Computed values

Formula  Symmetry  Theory  Compression modulus [GPa]
C21H25NO6  P1, No. 1  r2SCAN+rVV10  10
CaZn7O8  P3m1, No. 156  r2SCAN meta-GGA  136
AgScSe2  R3m, No. 160  r2SCAN meta-GGA  63
Nb2Ni2Rh  P4/mbm, No. 127  r2SCAN meta-GGA  233
Cr3Mn3B4  Amm2, No. 38  r2SCAN meta-GGA  231
FeCo3  I4/mmm  r2SCAN meta-GGA  202
HfTa2Al4  I4/mmm, No. 139  r2SCAN meta-GGA  148
Ni4RuAl5  P4/mmm  r2SCAN meta-GGA  183
Ca10Pt7Ge3  P6_3/mcm, No. 193  r2SCAN meta-GGA  73
MnNiAl2  P4/mmm, No. 123  r2SCAN meta-GGA  126
Ba5In2  Ibam, No. 72  r2SCAN meta-GGA  16
ordered AgIn0.5Ga0.5  R3m, No. 160  r2SCAN meta-GGA  74
BiIn2RuO8  Cmmm, No. 65  r2SCAN meta-GGA  173
Sc2ZrZn6  P6/mmm  r2SCAN meta-GGA  95
Ca2NiRhGe4  Amm2, No. 38  r2SCAN meta-GGA  76
Mo2PdPt3  Pmm2  r2SCAN meta-GGA  282
IrPt7  Fm-3m, No. 225  r2SCAN meta-GGA  285
SrZn(CN2)2  Cmcm, No. 63  r2SCAN meta-GGA  73
anti-CdI2-type Ta2C  -  r2SCAN meta-GGA  273
AlRuIrO6  P-31c, No. 163  r2SCAN meta-GGA  252
MgMn3TiO8  C2/m, No. 12  r2SCAN+U  103
SrLa2Te3  P-3m1  r2SCAN+rVV10  50
BaTi2Nb2O6  P4/mmm  r2SCAN+U  195
Fe3NiB2  Fmm2  r2SCAN meta-GGA  248